Computed values

Calculations on Ag(111) on an Al2SiO5(101) (andalusite type) substrate with r2SCAN+rVV10 with HSE06 band edges yield an n-type Schottky barrier of 2.64 eV.
Calculations on Co(0001) on a MgWO4(010) (wolframite type) substrate with r2SCAN+rVV10 (remark: this method failed a lab check: a work of adhesion's change between two substrates) yield an interfacial cleavage energy of 0.800 J/m2, a work of adhesion (capped at twice the metal surface energy) of 0.804 J/m2 and an equilibrium wetting angle θeq of 133 °.
Calculations on a LaS(100) [Fm-3m]/CuAlO2(10-10) [P6_3/mmc] stack with r2SCAN+rVV10 yield a shortest interatomic distance across the interface of 2.58 Å and an interfacial dipole energy of -1.50 eV.
With r2SCAN+rVV10 with HSE06 band edges, we obtain for a La2BiO2(103) [I4/mmm] contact on HgCdTe2(100) [P-4m2] [zincblende (110)] (remark: this method failed a lab check: a barrier's change between two metals on one substrate) an n-type Schottky barrier of 0.231 eV and a p-type Schottky barrier of 0.201 eV.
With r2SCAN+rVV10, we obtain for a Ba3SiO5(112) [I4/mcm]/InTaO4(110) [P2/c] stack a work of separation (WoS) of 1.10 J/m2, a shortest interatomic distance across the interface of 2.00 Å and an interfacial dipole energy of -2.08 eV.
With r2SCAN+rVV10 with HSE06 band edges, we obtain for Cmcm Y3Ge4(001) on Cmc21 Ge2ON2(110), fit 2 (remark: this method failed a lab check: a barrier's change between two metals on one substrate) an n-type Schottky barrier of 1.32 eV and a p-type Schottky barrier of 3.13 eV.
With r2SCAN+rVV10, we obtain for a CsCl(110) [Pm-3m]/BeSe(110) [F-43m] stack a work of separation (WoS) of 0.188 J/m2, a shortest interatomic distance across the interface of 3.66 Å and an interfacial dipole energy of -0.248 eV.
Calculations on a SnO2(110) [P4_2/mnm]/YNiSb(110) [F-43m] stack with r2SCAN+rVV10 yield a work of separation (WoS) of 1.78 J/m2, a shortest interatomic distance across the interface of 2.15 Å and an interfacial dipole energy of 2.12 eV.
With r2SCAN+rVV10, we obtain for a CaO(100) [Fm-3m]/InN(10-10) [P6_3mc] stack a work of separation (WoS) of 1.09 J/m2, a shortest interatomic distance across the interface of 2.23 Å and an interfacial dipole energy of -2.09 eV.
Calculations on In0.1875Ga0.8125As/Al0.0625Ga0.9375As0.75Sb0.25 on GaAs(001) with HSE06 + SOC yield a conduction-band edge of Al0.0625Ga0.9375As0.75Sb0.25 above that of In0.1875Ga0.8125As of 0.268 eV, a valence-band edge of In0.1875Ga0.8125As above that of Al0.0625Ga0.9375As0.75Sb0.25 of -0.277 eV, a calculated band gap Eg of In0.1875Ga0.8125As of 1.03 eV and a calculated band gap Eg of Al0.0625Ga0.9375As0.75Sb0.25 of 1.03 eV.
With r2SCAN+rVV10, we obtain for 1L-α-In2Se3 (tetrahedral In down) on a Td-WTe2 electrode a rigid work of separation of 0.228 J/m2, an interfacial separation d_int of 3.48 Å, a work function Φ of the contact of 4.73 eV and a vacuum level (VL) shift due to the added sheet of 1.40 eV.
With r2SCAN, we obtain for a film of ScY on a-ZrO2 (remark: a learned potential made the glass) a workfunction of the detached gate metal of 3.09 eV and an unrelaxed work of adhesion of 4.82 J/m2.
With r2SCAN with HSE06 band edges, we obtain for a film of Mo3Ga on a-ZrO2 (remark: a learned potential made the glass; doubtful) a p-type Schottky barrier of 3.87 eV.
With r2SCAN+rVV10 with HSE06 band edges, we obtain for 1L-GaSe/1L-phosphorene (remark: this method failed a lab check: barrier for holes) a valence-band edge of phosphorene above that of GaSe of 0.988 eV.
With r2SCAN+rVV10, we obtain for a Fe3Si(110) [Fm-3m]/Hf5Si3(10-10) [P6_3/mcm] stack a work of separation (WoS) of 4.03 J/m2, a shortest interatomic distance across the interface of 2.36 Å and a work function difference (Fe3Si minus Hf5Si3) of 0.343 eV.
With r2SCAN+rVV10 with HSE06 band edges, we obtain for a film of Si3Ge(112) [P-4m2] [diamond structure (110)] on CdZnTe2(100) [P-4m2] [zincblende (110)] a valence-band edge of Si3Ge above that of CdZnTe2 of 0.727 eV and a conduction-band edge of Si3Ge above that of CdZnTe2 of 0.0226 eV.
Calculations on a LaOS(110) [Cmce]/CuInSe2(103) [I-42d] stack with r2SCAN+rVV10 yield a work of separation (WoS) of 0.746 J/m2, a shortest interatomic distance across the interface of 2.06 Å and an interfacial dipole energy of -1.96 eV.
Calculations on a Ge4As2Te7(0001) [R-3m]/HfO2(001) [P4_2/nmc] stack, lattice match 3 with r2SCAN+rVV10 yield a work of separation (WoS) of 0.346 J/m2, a shortest interatomic distance across the interface of 3.05 Å and an interfacial dipole energy of -0.370 eV.
Calculations on a Ta2GaC(0001) [P6_3/mmc] contact on SrAs(10-10) [P-62m] with r2SCAN+rVV10 with HSE06 band edges (remark: this method failed a lab check: a barrier's change between two metals on one substrate) yield an n-type Schottky barrier of -0.0930 eV and a p-type Schottky barrier of 0.664 eV.
Calculations on R3m MoS2(0001) on P63mc GaN(0001)A with r2SCAN+rVV10 with HSE06 band edges yield a valence-band edge of MoS2 above that of GaN of 2.03 eV and a conduction-band edge of MoS2 above that of GaN of 0.245 eV.
With HSE06 + SOC, we obtain for a Si0.4375Ge0.5625/Si0.59375Ge0.40625 heterostructure (substrate: Si0.5Ge0.5(110)) a conduction-band edge of Si0.59375Ge0.40625 above that of Si0.4375Ge0.5625 of -0.0787 eV, a valence-band edge of Si0.4375Ge0.5625 above that of Si0.59375Ge0.40625 of 0.128 eV, a calculated band gap Eg of Si0.4375Ge0.5625 of 0.953 eV and a calculated band gap Eg of Si0.59375Ge0.40625 of 1.00 eV.
With r2SCAN+rVV10, we obtain for Pnma LaCrO3(100) on Pm-3m SrTiO3(110) a work of separation (WoS) of 3.32 J/m2, a shortest interatomic distance across the interface of 1.92 Å and an interfacial dipole energy of -0.194 eV.
With HSE06 + SOC, we obtain for a Hg0.3125Zn0.6875S0.3125Se0.6875/GaAs0.625P0.1875Sb0.1875 heterostructure (substrate: Ge(110)) a valence-band edge of Hg0.3125Zn0.6875S0.3125Se0.6875 above that of GaAs0.625P0.1875Sb0.1875 of -0.825 eV, a calculated band gap Eg of Hg0.3125Zn0.6875S0.3125Se0.6875 of 1.50 eV and a calculated band gap Eg of GaAs0.625P0.1875Sb0.1875 of 1.22 eV.
Calculations on Hf3Co2Zn3 (P-62m) with r2SCAN yield a B0 of 127 GPa.
Calculations on double-layer BiI3 with r2SCAN+rVV10 yield a reversible work of separation per unit interface area of 0.184 J/m2, an in-plane interlayer spring constant per unit area (k∥) of 9.22 GPa/nm and a van der Waals gap (nucleus to nucleus) of 3.37 Å.
Calculations on Im-3m K(110) on F-43m GaP(110) with r2SCAN+rVV10 (remark: this method failed a lab check: work of separation) yield a work of separation (WoS) of 0.774 J/m2.
Calculations on a film of AlF3(10-14) [R-3c] on InGaP2(100) [P-4m2] [zincblende (110)] with r2SCAN+rVV10 with HSE06 band edges yield a valence-band edge of AlF3 above that of InGaP2 of -6.78 eV and a conduction-band edge of AlF3 above that of InGaP2 of 2.19 eV.
Calculations on a ZnGa2Se4(001) [I-4]/AlInN2(100) [Pmc2_1] [wurtzite (11-20)] stack, lattice match 2 with r2SCAN+rVV10 yield a work of separation (WoS) of 1.85 J/m2, a shortest interatomic distance across the interface of 1.88 Å and an interfacial dipole energy of 0.397 eV.
With r2SCAN, we obtain for brannerite-type ZnV2O6 a net spin moment of 0.0 Bohr magnetons per atom.
With r2SCAN+rVV10, we obtain for a BaS(100) [Fm-3m]/TiO2(100) [P4_2/mnm] stack a work of separation (WoS) of 0.572 J/m2, a shortest interatomic distance across the interface of 2.67 Å and an interfacial dipole energy of -0.883 eV.
Calculations on an AlB2(0001) [P6/mmm]/SiGe(110) [F-43m] stack with r2SCAN+rVV10 yield a shortest interatomic distance across the interface of 2.04 Å and an interfacial dipole energy of 1.21 eV.
With HSE06 + SOC, we obtain for an Al0.25Ga0.75As0.4375Sb0.5625/AlAs0.125Sb0.875 heterostructure (substrate: Al0.25Ga0.75As0.4375Sb0.5625(001)) a conduction-band edge of AlAs0.125Sb0.875 above that of Al0.25Ga0.75As0.4375Sb0.5625 of 0.164 eV, a valence-band edge of Al0.25Ga0.75As0.4375Sb0.5625 above that of AlAs0.125Sb0.875 of 0.0455 eV, a calculated band gap Eg of Al0.25Ga0.75As0.4375Sb0.5625 of 1.02 eV and a calculated band gap Eg of AlAs0.125Sb0.875 of 1.23 eV.